[DFT-LDA] (11-20) CdZn4S5 surface (R3m, rhombohedral), film 7.7 angstroms in thickness: electron affinity = 3.84 eV
[GGA-PBEsol] chalcopyrite CuGaSe2, Ga(Cu) (q = 0), 32-atom simulation cell, with respect to the elemental phases: defect formation energy = 1.53 eV
[r²SCAN] CoCrS2Br2 (Pmm2, orthorhombic), 2D sheet, 1L: largest spin moment on one atom = 2.731 μB
[PBE+D3(BJ)] TlGaSeTe (P3m1, trigonal), 2D sheet, 2-layer slab: cleavage energy = 0.30 J/m²
[GGA-PBEsol] B4N3P (Cm): energy of formation = -0.83 eV per atom
[DFT-LDA] MoGeSi (I4mm), (110) surface, 4.6 Å film: surface energy = 2.18 J/m²
[GGA-PBEsol] Hf3ZrC2N2 (I4/mmm, tetragonal), V(Hf) (q = 0) (next to 2 C and 4 N), 32-site supercell: density of states within about 0.4 eV of the Fermi level = 0.185 states/eV per atom
[r²SCAN] (001) rock-salt AgCl surface (Fm-3m, cubic), film 16.8 angstroms in thickness: calculated band gap = 1.53 eV [experiment: bulk AgCl (Fm-3m): band gap = 3.25 eV]